First-principles data

r2SCAN+rVV10 predicts that NaLi2Ti4Ga5 (P4/nmm) has a calculated density of 4.48 g/cm^3, an energy relative to competing phases of 32 meV atom⁻¹, a cohesive energy of 3.68 eV/atom and a DOS at the Fermi level of 0.55 per eV per atom. r²SCAN gives the (100) surface of Mg3B2N4 (I213) a surface energy σ of 1.43 J/m2. r2SCAN+U gives Ba2Sr3V3O13 (P63/m) a ΔHf of -2.97 eV/atom. r²SCAN predicts that EuSn(BO3)2 (R-3) has a bulk modulus B0 of 122 GPa. HSE06 gives KBa3InAs2Te2 (P2/m) a calculated direct gap Eg^dir of 1.56 eV and a calculated band gap with SOC of 1.49 eV. r²SCAN predicts that Sc3Ti3BTe2 (P-62m) has a ΔHf of -0.76 eV/atom. r²SCAN gives Sr4Ru4O11 (Pm) a ΔHf of -1.95 eV/atom. r²SCAN predicts that CuSc3O6 (Ia-3) has a calculated density of 4.28 g/cm^3, an energy relative to competing phases of 76 meV atom⁻¹ and a cohesive energy of 6.28 eV/atom. r²SCAN predicts that Sn3O4F4 (P21/c) has a r2SCAN electronic dielectric constant of 3.14. r²SCAN gives BaCo2Ge2 (I4/mmm) a γ (most stable face and termination) of 0.59 J/m2. r²SCAN gives MnHfN (P21/m) a largest site-resolved magnetic moment of 3.23 μB, a net magnetization of 0.00 T, a magnitude of the spin polarization at the Fermi level of 0.00 % and a FM stabilisation energy against the most favourable competing order of -10 meV per magnetic atom. r²SCAN gives Hf2Si (I4/mcm) a calculated density of 11.50 g/cm^3, an energy relative to competing phases of -75 meV atom⁻¹, a cohesive energy of 6.59 eV/atom and a DOS at the Fermi level of 0.38 per eV per atom. Measurements on Hf2Si (I4/mcm) find a density of 11.49 g/cm³ (Al2Cu type).